germanium [#227], periodically ordered alloy containing 1 Zn_Ge per 16 Ge lattice sites, neutral Ge<sub>15</sub>Zn supercell, space group F-43m, (111)[11-2] shear, all other stress components relaxed by r2SCAN meta-GGA → Ge-Zn bond length (most elongated bond of this type) under a shear strain of 38.5% 2.564 Å